| Crystal | Case | Method | Remark | Result |
|---|---|---|---|---|
| amorphous SiO2 with 4.1 OH/nm² | reaction O-H* + Ni(dmap)2 → O-Ni(dmap)* + Hdmap (Ni(dmap)2 = bis(1-dimethylamino-2-propoxo)nickel), in-plane cell area 1.45 nm², pressure of the gas 10 Pa | transition-state theory on HSE06-D3(BJ)//r2SCAN+rVV10 | r2SCAN+rVV10 missed its lab check on sticking probabilities; a spin crossing wasn't calculated; a structure isn't fully relaxed; an unconfirmed saddle; its electronic state is in doubt; one patch of a glass that a learned potential made; the path was followed in a higher electronic state; the slab has a lower form; with estimated vibrations | log10 of the net rate per site in s⁻¹, ignoring competing reactions (150 °C) 4.2; log10 of the net rate per site in s⁻¹, ignoring competing reactions (250 °C) 4.2; log10 of the net rate per site in s⁻¹, ignoring competing reactions (350 °C) 4.1; log10 of the net rate per site in s⁻¹, ignoring competing reactions (450 °C) 4.1 |
| amorphous HfO2 with 6.7 OH/nm² | reaction C8H17S* + H* → OctSH at a full inhibitor layer of 1-octanethiol (bound by OctSH + OH* → C8H17S* + H2O; 4.2 per nm²), 1.19 nm² of surface per supercell | rev-vdW-DF2//r2SCAN+rVV10 | r2SCAN+rVV10 missed its lab check on layers' densities and losses; one patch of a glass that a learned potential made | activation barrier 0.58 eV; reaction energy (to the adsorbed products) -0.29 eV; reaction energy (to the separated products) 1.11 eV; desorption energy of the gaseous product 1.41 eV |
| bare W(110) | reaction Y(MeCp)3 → C18H20Y* + H* (by C-H scission; Y(MeCp)3 = tris(methylcyclopentadienyl)yttrium) at a full inhibitor layer of (dimethylamino)trimethylsilane (bound by SiMe3(NMe2) → SiC5H14N* + ½ H2; 2.0 per nm²), less one molecule per cell,, 1.48 nm² cell | r2SCAN+rVV10 | - | Bader charge of the reacting W atom at the transition state 0.19 e; Bader charge of the reacting C atom at the transition state -0.47 e; Bader charge of the reacting H atom at the transition state -0.14 e |
| bare Ru(0001) surface | reaction HfCp2Me2 → C12H15Hf* + H* (by C-H scission; HfCp2Me2 = bis(cyclopentadienyl)dimethylhafnium) at a full inhibitor layer of butanethiol (bound by BuSH → C4H9S* + ½ H2; 5.7 per nm²), less one molecule per cell,, 1.57 nm² of surface per supercell | r2SCAN+rVV10 | not checked against measurements; an unconfirmed saddle; the inhibitors move aside, over an unknown barrier | transition-state energy (relative to the separated reactants) 1.12 eV; activation barrier (from the adsorbed state) 1.77 eV; shift of the transition-state energy by the inhibitor (inhibited less uninhibited surface, each at its best site) 2.50 eV |
| clean (100)-oriented TiN surface | reaction Ru(tmm)(CO)3 → Ru(tmm)(CO)2* + CO* (Ru(tmm)(CO)3 = tricarbonyl(trimethylenemethane)ruthenium) at a full inhibitor layer of butylsilane (bound by SiH3(nBu) → SiC4H11* + ½ H2; 5.6 per nm²), less one molecule per cell,, 1.78 nm² of surface per supercell | r2SCAN+rVV10 | not checked against measurements | reaction energy (from the separated reactants to the adsorbed products) 1.24 eV |
| bare Cu(111) | H2O adsorbed on a full inhibitor layer of butyl(dimethylamino)dimethylsilane (bound by SiMe2(nBu)(NMe2) → SiC8H20N* + ½ H2; 1.3 per nm²), 1.48 nm² cell | transition-state theory on optB88-vdW//r2SCAN+rVV10 | r2SCAN+rVV10 missed its lab check on layers' densities and losses | Arrhenius activation energy of molecular desorption (250 °C) 0.32 eV; log10 of the rate constant of molecular desorption in s⁻¹ (150 °C) 9.9; log10 of the rate constant of molecular desorption in s⁻¹ (250 °C) 10.6; log10 of the rate constant of molecular desorption in s⁻¹ (350 °C) 11.1; log10 of the rate constant of molecular desorption in s⁻¹ (450 °C) 11.4 |